Calculated properties

Within r²SCAN, tetragonal LaRh$_{4}$Ir$_{2}$ (I4/mmm) is found to have a mean Bader effective charge Q$_{B}$ of La of 1.52 e, a mean Bader effective charge Q$_{B}$ of Rh of -0.21 e and a mean Bader effective charge Q$_{B}$ of Ir of -0.35 e. Within r2SCAN+rVV10, monoclinic Na$_{2}$YNpSe$_{4}$ (P2/m) is found to have a mean Bader effective charge Q$_{B}$ of Na of 0.86 e, a mean Bader effective charge Q$_{B}$ of Y of 1.96 e, a mean Bader effective charge Q$_{B}$ of Np of 1.79 e and a mean Bader effective charge Q$_{B}$ of Se of -1.37 e. monoclinic nickel metasilicate (NiSiO$_{3}$) (C2/c) was studied in r2SCAN+U, where its mean Bader effective charge Q$_{B}$ of Ni equals 1.38 e, its mean Bader effective charge Q$_{B}$ of Si equals 3.33 e and its mean Bader effective charge Q$_{B}$ of O equals -1.57 e. triclinic MgV$_{4}$O$_{4}$(PO$_{4}$)$_{4}$ (P-1) was studied in r2SCAN+U, where its mean Bader effective charge Q$_{B}$ of Mg equals 1.78 e, its mean Bader effective charge Q$_{B}$ of V equals 2.38 e, its mean Bader effective charge Q$_{B}$ of P equals 3.91 e and its mean Bader effective charge Q$_{B}$ of O equals -1.35 e.